monoclinic Au<sub>4</sub>Cu<sub>2</sub>LiZn<sub>2</sub> (C2/m); r2SCAN; formation enthalpy: -0.22 eV atom⁻¹
tetragonal Na<sub>3</sub>TaS<sub>4</sub> (I-42m); SevenNet-0 (machine-learned potential); formation enthalpy: -1.13 eV atom⁻¹
monoclinic MgSb<sub>2</sub>F<sub>8</sub> (C2/m); PET-MAD-S 1.6+D3(BJ) (machine-learned potential); formation enthalpy: -2.85 eV atom⁻¹
rhombohedral Bi<sub>2</sub>S<sub>2</sub>Se (R-3m), atomically thin sheet, 1L; r2SCAN+D4; formation enthalpy: -0.40 eV atom⁻¹
monoclinic Si<sub>2</sub>SO<sub>3</sub> (C2); MACE-MPA-0 (machine-learned potential); formation enthalpy: -2.31 eV atom⁻¹
tetragonal IrRhCo<sub>2</sub> (I-4m2); vdW-DF-cx (remark: doubtful: it includes the strain energy of another functional's geometry); formation enthalpy: 0.04 eV atom⁻¹
monoclinic NiRh<sub>7</sub>Pd<sub>2</sub> (C2); r2SCAN+rVV10 (remark: doubtful: it includes the strain energy of another functional's geometry); formation enthalpy: 0.07 eV atom⁻¹
YNi4P2 (P42/mnm); SevenNet-l3i5 (machine-learned potential); formation enthalpy: -0.86 eV atom⁻¹
rhombohedral SrSnS<sub>3</sub> (R-3); r2SCAN; formation enthalpy: -1.24 eV atom⁻¹
tetragonal Cs<sub>4</sub>SrCaMg<sub>2</sub>Bi<sub>4</sub> (I-42m); MS1 (remark: doubtful: it includes the strain energy of another functional's geometry); formation enthalpy: -0.61 eV atom⁻¹
MgCu6Zn6 (P6/mmm); BEEF-vdW (remark: doubtful: it includes the strain energy of another functional's geometry); formation enthalpy: -0.05 eV atom⁻¹
monoclinic In<sub>4</sub>Al<sub>2</sub>AsSb<sub>5</sub> (C2); PBEsol; formation enthalpy: -0.11 eV atom⁻¹
monoclinic RbAgS<sub>3</sub> (C2/c); HSE06; formation enthalpy: -0.47 eV atom⁻¹
monoclinic Nb<sub>2</sub>Mo<sub>3</sub>S<sub>7</sub>Se<sub>3</sub> (Cm); HSE06+D3(BJ) (remark: doubtful: it includes the strain energy of another functional's geometry); formation enthalpy: -1.05 eV atom⁻¹
BaNiZnAs2 (I-4m2); r2SCAN; formation enthalpy: -0.70 eV atom⁻¹
hexagonal BaAuGe (P-6m2); HSE06 (remark: doubtful: it includes the strain energy of another functional's geometry); formation enthalpy: -0.64 eV atom⁻¹